Computed values

Crystal & Space group & Case & Functional & Remark & Result \\
\hline
aqueous-phase water attack that breaks the Si-O bond of the Si oxynitride model cluster Si(OSiH3)2(NH2)-OSiH3 & - & associative reaction in pure water with 3 more waters included explicitly & LC-ωPBE-D3(BJ)/SMD//B3LYP-D4 & this method missed its lab check & Gibbs free energy barrier at 25 °C (largest rise from the reactants or any preceding minimum) 79.4 kJ/mol; log10 k (Eyring, per bond, k in s⁻¹, 25 °C, pure water) -1.1 \\
gaseous SnCl2(OH) & - & name: dichloro(hydroxo)tin & binary-encounter-Bethe (BEB) theory on Hartree-Fock orbitals with an ωB97M-V threshold & not checked against measurements & total cross section for ionization by electron impact at 70 eV 11.0 Å²; total cross section for ionization by electron impact at 100 eV 10.7 Å²; total cross section for ionization by electron impact at 200 eV 8.38 Å²; total cross section for ionization by electron impact at 500 eV 4.86 Å²; total cross section for ionization by electron impact at 1000 eV 2.93 Å² \\
(111) γ-surface point halfway along 1/6[11-2] in a random fcc Ag0.75Pd0.25 alloy & - & local composition same as the bulk alloy (unsegregated) & r2SCAN meta-GGA & not checked against measurements & γ_GSF 127 mJ/m² \\
alpha-quartz SiO2 & P3221 & C on O's site next to C on O's site, charge 0, atom: C with 1 C at 1.39 Å and 2 Si at 1.87 to 1.89 Å, part of the defect & HSE06 ΔSCF on r2SCAN geometries & such values missed their lab check & ΔE_B(C 1s) relative to C_Si (q = 0) -7.94 eV \\
Ir(111)-(2×2) with 0.25 ML of O in fcc sites & - & O atom (bonded to C; one of 6 alike) of intact adsorbed dicobalt hexacarbonyl tert-butylacetylene, surface coverage 0.98 nm⁻² & r2SCAN ΔSCF on r2SCAN+rVV10 geometries & not checked against measurements; at best metastable, as a reacted form is lower; a charge-transfer final state, so the main line may lie higher & core-level O 1s binding-energy shift (relative to O bonded to C in gaseous CCTBA, after adding the adsorbate-free surface's work function) -0.53 eV; final-state (screening) part of the O 1s shift (relative to O bonded to C in gaseous CCTBA, after adding the adsorbate-free surface's work function) -1.70 eV \\
bare TiN(100) & - & surface Ti atom (bonded to 5 N, and to C of the adsorbate; level with the adsorbate-free surface's top heavy atom) beside intact adsorbed CO, coverage 0.86 per nm² & PBEsol ΔSCF on r2SCAN+rVV10 geometries & its lab check passed, but had no case like this; its calibration, in a metal, may not carry over & Ti 2p3/2 XPS peak position on a Fermi-referenced binding-energy scale calibrated with one measured line 454.61 eV \\
otherwise H-covered Si(110) & - & reaction SiH3Cl(g) → SiH2Cl* + H* (dissociative adsorption) at two top atoms that surface each other across a trough (bare Si and bare Si), 1.25 nm² cell & HSE06-D3(BJ)//r2SCAN+rVV10 & r2SCAN+rVV10 missed its lab check on barriers & activation barrier relative to the adsorbed state 0.12 eV; TS energy vs. separated reactants -0.24 eV; reverse barrier 2.35 eV; max(E_j − E_i) over all states i and later states j of the reaction path 0.12 eV \\
appearance of I⁺ from gaseous WI2 under electron impact (co-products: WI + 2 e⁻) & - & - & ωB97M-V//ωB97X-D3(BJ) & not checked against measurements; includes a large, rough spin-orbit shift & thermochemical threshold at 0 K 13.44 eV \\
neutral Be atom interacting with a neutral Rh atom in vacuum & - & lowest-lying state found, measured from the free-atom dissociation limit & scalar-relativistic LDA & not checked against measurements & E_int at R = 1.5 Å -1.842 eV; E_int at R = 1.6 Å -2.892 eV \\
amorphous In-Ga-O with In:Ga = 1:2 & - & Ga atom (neighbours O at 1.85, 1.89, 2.04 and 2.08 Å; H at 1.63 Å; nearest metal Ga at 3.00 Å; 1.63 Å from the defect) at an O vacancy holding one H (charge -1; as H on metal; the missing O was bonded to 2 In and 2 Ga; nearest metals Ga at 1.9 Å, Ga at 2.4 Å, In at 2.5 Å, In at 2.6 Å and In at 2.7 Å) & LAK ΔSCF on r2SCAN geometries & not checked against measurements; a learned potential made the glass; metals trap two of the electrons, and in HSE06 such forms are almost never as stable as charge +1; without the cell's charged background, about 0.2 eV higher per unit of positive charge & Ga 2p binding energy relative to the average for gallium in the defect-free film 0.05 eV \\
a-InGaZnO4 (cooling rate 3 K/ps) & - & O atom (bonded to 1 In, 1 Ga and 1 Zn; 3.69 Å from the defect) at interstitial H (charge -1; as a hydroxyl; nearest metals Ga at 2.5 Å, Zn at 2.5 Å, In at 2.6 Å, In at 2.6 Å and Zn at 3.3 Å) & r2SCAN meta-GGA & not checked against measurements; a learned potential made the glass; it may ionize in a larger cell; metals trap two of the electrons, and in HSE06 such forms are almost never as stable as charge +1; without the cell's charged background, about 0.2 eV higher per unit of positive charge; with the core hole its sign may differ & O 1s binding energy shift in the initial-state approximation, relative to the O mean in the pristine film -0.38 eV; initial-state O 1s core-level shift (CLS) from the same atom's binding energy in the pristine structure 0.06 eV \\
neutral Be atom interacting with a neutral C atom in vacuum & - & spin-polarized (unrestricted), lowest state found & scalar-relativistic r2SCAN & - & expectation value of S² at a separation of 0.25 Å 0.00; expectation value of S² at a separation of 0.3 Å 0.00; expectation value of S² at a separation of 0.35 Å 0.00; expectation value of S² at a separation of 0.4 Å 0.00; expectation value of S² at a separation of 0.45 Å 0.00; expectation value of S² at a separation of 0.5 Å 0.00 \\
bare Ru(0001) slab & - & reaction AlMe2(OiPr) → AlMe(OiPr)* + Me* (AlMe2(OiPr) = isopropoxodimethylaluminium) at a full inhibitor layer of acetic acid (bound by AcOH → C2H3O2* + ½ H2; 7.6 per nm²), A = 1.57 nm² per cell & r2SCAN+rVV10 & not checked against measurements; from a constrained structure, not a true saddle & apparent activation energy relative to the separated reactants 3.29 eV; activation energy from the adsorbed state 4.38 eV \\
amorphous Ga-Zn-O with Ga:Zn = 5:1 & - & Ga atom (neighbours O at 1.81, 1.82, 1.84 and 1.92 Å; nearest metal Ga at 2.95 Å; 2.69 Å from the defect) at an O vacancy holding two H (charge +1; as unbonded H and H on metal; the missing O was bonded to 3 Ga; nearest metals Ga at 1.7 Å, Ga at 2.1 Å, Ga at 2.5 Å, Ga at 3.0 Å and Ga at 3.4 Å) & LAK on r2SCAN geometries & a learned potential made the glass; the isotropic part lacks core polarization; this form is never the stable one in HSE06 & Fermi contact term of the ⁶⁹Ga nucleus -36.1 MHz; ⁶⁹Ga hyperfine tensor eigenvalue closest to zero -35.0 MHz; principal ⁶⁹Ga HFCC (middle in magnitude) -36.4 MHz; principal ⁶⁹Ga hyperfine coupling constant of largest magnitude -36.9 MHz \\
gaseous VH2⁻ & - & quintet, anion of: vanadium dihydride & ωB97X-D3(BJ) & - & central atom–ligand distance d(V–H) 1.846 angstrom; bond angle ∠(H–V–H) 180 ° \\
sapphire (Al2O3) & - & oxygen-site carbon adjacent to an oxygen vacancy, minimum-energy geometry along the jump path & r2SCAN meta-GGA & a rival form or path lies close; not checked against measurements & relaxation volume (charge state -2, electron reservoir at the VBM) 10.1 Å3; relaxation volume for q = -2, E_F at the CBM -5.8 Å3 \\
neutral Ge atom interacting with a neutral Mo atom in vacuum & - & collision: head-on, energy: CM frame, electronic state: lowest found & scalar-relativistic r2SCAN & not checked against measurements & distance of closest approach at 1000 eV 0.617 angstrom; distance of closest approach at 3000 eV 0.4417 angstrom \\
MoSi2(210) surface & - & C11b structure, unreconstructed, vicinal to (110) & RPBE on rescaled PBEsol geometries & not checked against measurements & specific surface energy 2.22 J/m² \\
a-InGaZnO (In:Ga:Zn = 4:2:3) & - & O atom (bonded to 1 In and 3 Zn; 2.68 Å from the defect) at an O vacancy (charge 0; the missing O was bonded to 3 In; nearest metals In at 1.5 Å, In at 2.1 Å, In at 2.5 Å, Zn at 2.8 Å and Zn at 3.3 Å) & LAK on r2SCAN geometries & such values missed their lab check; a learned potential made the glass & ¹⁷O quadrupole coupling C_Q (eQV_zz/h) 1.06 MHz \\
ferroelectric Pca2_1 ZrO2(001) film sandwiched between Ta-terminated TaN(111) electrodes under short-circuit conditions & - & thickness: 8 cation planes, electrodes: TaN (B1) strained to the film, model: abrupt single-domain, P reference: cubic fluorite & PBEsol on r2SCAN+rVV10 geometries & the same calculation in r2SCAN+rVV10 missed its lab check; an electrode reconstructed; includes any change in the interface's bonding & n-type SBH difference between polarization states (away from minus toward the electrode) -0.51 eV \\
wurtzite Al0.75Sc0.25N co-doped with Mg on 2.08% of cation sites and O on 2.08% of anion sites & - & zero stress, single Al35Sc12MgN47O SQS, monodomain state & DFT (PBEsol) & the same calculation in r2SCAN+rVV10 missed its lab check & d33 19.6 pm/V; d31 -7.3 pm/V; d15 -3.1 pm/V; clamped-film piezoelectric coefficient d33,f along c 11.10 pm/V \\
monoclinic HfO2 & #14 & hafnium-site tin adjacent to interstitial oxygen, charge -2, atom: O with 3 Hf at 2.06 to 2.19 Å and 5 O at 2.36 to 2.60 Å, part of the defect & PBEsol ΔSCF on r2SCAN geometries & such values missed their lab check & O 1s core-level shift with respect to the site-averaged pristine bulk value -1.37 eV \\
gas-phase reaction MoO2(tBu-amd)2 → MoO2(tBu-amd) + tBu-amd & - & tBu-amd: N,N'-di-tert-butylacetamidinato & PBE0-D3(BJ) & - & shortest Mo-N bond to the ligand that leaves, measured in the reactant before dissociation 2.115 angstrom; r_max(Mo–N), leaving ligand, reactant 2.303 angstrom; total bond order to the leaving ligand (Wiberg-Mayer analysis) 0.87; Σq_Bader over the atoms of the leaving ligand, reactant state -0.47 e; D_e to unrelaxed fragments 406 kJ/mol \\
the aqueous reaction HCl + GeH2(SiH3)2 → GeH2Cl(SiH3) + SiH4 & - & undissociated molecules at 1 mol/L in pure water, no explicit solvent & ωB97M-V/SMD//B3LYP-D4 & checked against only a few measurements & Gibbs free energy of reaction at 25 °C -57.5 kJ/mol; electronic reaction energy -54.6 kJ/mol \\
reaction Al(CH3CH(CH2)CH3)(Me-amd)* → Al(Me-amd)* + CH3CH(CH2)CH3* on Al-terminated θ-CuAl2(001) & - & Me-amd: N,N'-dimethylacetamidinate & r2SCAN+rVV10//rev-vdW-DF2 & the same calculation in rev-vdW-DF2 missed its lab check & intrinsic activation energy of the surface step, from the adsorbed reactant 0.83 eV \\
a-InGaZnO (In:Ga:Zn = 1:4:1) & - & Ga atom (neighbours O at 1.83, 1.88 and 1.95 Å; nearest metal Zn at 3.04 Å; 1.77 Å from the defect) with the most spin in its sphere at an O vacancy (charge +1; the missing O was bonded to 3 Ga; nearest metals Ga at 1.8 Å, Ga at 2.4 Å, Ga at 2.8 Å, Ga at 2.9 Å and Ga at 3.1 Å) & r2SCAN meta-GGA & not checked against measurements; a learned potential made the glass; this method's Ga and In couplings were 30 to 70% too small in two measured radicals; the isotropic part lacks core polarization; this form is never the stable one in HSE06 & Fermi contact term of the ⁶⁹Ga nucleus 3041 MHz; ⁶⁹Ga hyperfine tensor eigenvalue closest to zero 2960 MHz; principal ⁶⁹Ga HFCC (middle in magnitude) 2961 MHz; principal ⁶⁹Ga hyperfine coupling constant of largest magnitude 3203 MHz \\
HF + SiF(OH)2(CH2SiH3) → SiH3(CH3) + SiF2(OH)2 (in water) & - & un-ionized molecules at 1 M in pure water, without explicit solvation & PBE0-D3(BJ)/SMD//B3LYP-D4 & checked against only a few measurements; the continuum hydrates HF too weakly & Gibbs free energy of reaction at 25 °C -113.0 kJ/mol \\
the reaction CH2CC* + O* → CHCC* + OH* on Co(0001) & - & - & harmonic transition-state theory on RPBE//rev-vdW-DF2 & - & log10 of the site-normalized forward rate constant in s⁻¹ at unit coverages, 200 °C -0.2; log10 of the site-normalized forward rate constant in s⁻¹ at unit coverages, 300 °C 2.1; log10 of the site-normalized forward rate constant in s⁻¹ at unit coverages, 400 °C 3.7; log10 of the reverse reaction rate per site in s⁻¹ at unit coverages and 300 °C 6.7 \\
V,N-codoped t-Hf0.5Zr0.5O2 (P42/nmc) with 12.5% V on the cation sublattice and 6.25% N on the anion sublattice & - & unstressed, disorder represented by a single Hf14Zr14V4O60N4 quasirandom cell & DFT-LDA & not checked against measurements; the tetragonal cell is distorted, and is tetragonal only on average & average high-frequency dielectric constant ε_∞ 5.85 \\
amorphous In-Zn-O with In:Zn = 2:1 & - & metal with a share of the trapped electrons at an O vacancy holding one H (charge -1; with two electrons trapped on metals) & LAK on r2SCAN geometries & such values missed their lab check, which had only other elements; a learned potential made the glass; most sites may ionize in a larger cell; some sites aren't minima in HSE06; most sites include a lasting rearrangement of the glass; most sites are probably less stable than at charge +1 & average absolute ¹¹⁵In quadrupole coupling constant C_Q over 4 sites occupied by In 268 MHz; unsigned quadrupolar coupling C_Q of the ¹¹⁵In nucleus, lowest value among 4 sites where the species is In 189 MHz; ¹¹⁵In C_Q magnitude (max. of 4 In sites) 360 MHz; 1σ scatter of absolute ¹¹⁵In C_Q values over 4 sites occupied by In 89 MHz \\
perovskite SrTiO3 & - & (001) film clamped to the lattice of BaSnO3, space group Ima2 & DFT (PBEsol) & not checked against measurements & lowest zone-centre optical mode frequency (20-atom cell, LO–TO splitting neglected) 58 cm⁻¹; highest zone-centre optical phonon frequency in the 20-atom cell without LO-TO splitting 795 cm⁻¹ \\
wurtzite Al0.67Sc0.33N with Si on 12.5% of the cation sites and compensating vacancies on 4.17% of the cation sites & - & stress-free, one quasi-random Al24Sc16Si6N48 cell & r2SCAN+rVV10 & - & mean q_B(Al) 2.49 e; mean q_B(Sc) 1.88 e; mean q_B(Si) 3.14 e; mean q_B(N) -2.27 e \\